First-principles data

r2SCAN+rVV10 predicts that Sr2ZrO4 (Ruddlesden-Popper) ((001) epitaxial film at a biaxial misfit strain of +2%, P42/ncm phase) (remark: not checked against measurements) has a ⟨Sr–X⟩ bond length of 2.611 Å, a shortest bond distance involving strontium of 2.391 Å, a CN_eff(Sr) of 6.2, a maximum Sr displacement from the ideal position of 0.17 Å, a ⟨Zr–X⟩ bond length of 2.111 Å and a shortest bond distance involving zirconium of 2.083 Å. r2SCAN+rVV10 predicts that aniline adsorbed on clean Pt(111) (molecularly adsorbed at 0.94 per nm²) (remark: this method missed its lab check) has an E_ads (negative for stable adsorption) of -2.67 eV.